compound, space group, case, method, remark, result
orthorhombic V2OTeI2, Pmm2, -, r2SCAN+rVV10, -, average volume per atom 23.0 A^3/atom
Ni2GeSi, P21/m, +1.6% biaxial strain in the (100) plane, MACE-MPA-0 (machine-learned potential), -, E_strained − E_unstrained 3.386 meV atom⁻¹; ⟨σ∥⟩ (tension positive) 2.604 GPa
cubic AuAgIn, F-43m, -, PBEsol, without LO-TO splitting, ω_max(Γ) 147 cm-1
SrAl2ZrO6, R32, -, PBEsol, -, lattice parameter a 5.269 Å; c 12.77 Å; crystal density 5.334 g/cm^3; avg. NN distance rNN 1.959 Å; min. Al–1NN distance 1.857 Å; first-shell Al bond distance (max.) 1.964 Å
trigonal Sn3SSe5, P3m1, -3% uniaxial strain along [0001], PET-OMat-S+D3(BJ) (machine-learned potential), -, average volume per atom 24.5 A^3/atom
orthorhombic GeSiO4, Cmmm, on the lattice of SnSiO4, PBE, -, average electron effective mass 0.19 m_e
orthorhombic TiIr3O8, Cmmm, -2% uniaxial strain along [001], PBEsol, -, computed energy gap 0.00 eV
monoclinic Ge11Si, Cm, -, Tersoff (force field), -, min. optical phonon freq. at Γ (imag. as negative) 109.2 cm-1
trigonal ZnGe2SnO5, P3m1, -, rVV10, -, lattice parameter a 3.243 Å; crystal density 5.013 g/cm^3; avg. NN distance rNN 2.053 Å
tetragonal NaScTe2, I4/mcm, on the lattice of NaAlTe2, PBE, doubtful, average electron effective mass 1.03 m_e
rhombohedral CdTiCl6, R-3m, -, PBE, doubtful, average electron effective mass 2.90 m_e
monoclinic InScO3, C2/m, -, PBE, -, average volume per atom 13.1 A^3/atom
tetragonal TlAlH4, I4/mcm, -, PBEsol, -, min. optical phonon freq. at Γ (imag. as negative) -653.9 cm-1
rhombohedral Mg2AsBr, R-3m, +0.5% biaxial strain in the (10-10) plane, PBE, -, average volume per atom 23.4 A^3/atom
hexagonal HfSiC2, P63mc, -, MACE-MPA-0 (machine-learned potential), -, average volume per atom 13.5 A^3/atom
tetragonal ScInN2, P4/mmm, -1% uniaxial strain along [110], HSEsol, -, computed energy gap 1.65 eV